{"formula": "hydrogenated a-C containing 36 atom % H (C₉₆H₅₄ supercell)", "case": "reaction C=C + HF → C(F)-CH of one molecule with one C=C bond, at one 1.34 Å bond picked as typical, with the attacked C bonded to 3 C, and the double bond's other C to 1 H and 2 C at angles of 118° and 118° to the bond, before the molecule comes", "xc": "r²SCAN+rVV10", "remark": "the glass is a bond-switching model", "QTAIM charge of the attacked C center [e]": -0.20, "Bader charge of the double bond's other C [e]": 0.08}